DFT results

cubic rubidium phosphide (Rb3P) (Fm-3m, cubic) | HSE | theoretical band gap: 1.2 eV
tetragonal barium magnesium zinc arsenide (BaMgZnAs2) (I-4m2, tetragonal) | HSE | theoretical band gap: 1.0 eV
triclinic lithium rhodium oxide (Li3RhO3) (P-1, triclinic) | HSE | theoretical band gap: 3.5 eV
triclinic Be4Br3F5 (P1, triclinic) | HSE | theoretical band gap: 6.6 eV
trigonal Bi2Sn5Te6Se2 (P-3m1, trigonal) | HSE | theoretical band gap: 0.3 eV
AgBiF4 (P4/mmm) | HSE | theoretical band gap: 3.8 eV
tetragonal strontium samarium nickel oxide (SrSmNiO4) (I4mm, tetragonal) | GGA-PBE (remark: 4f levels left out) | theoretical band gap: 0.0 eV
triclinic lithium copper vanadium oxide (Li3Cu3V2O8) (P1, triclinic) | DD-r²SCANH with spin-orbit coupling | theoretical band gap: 2.5 eV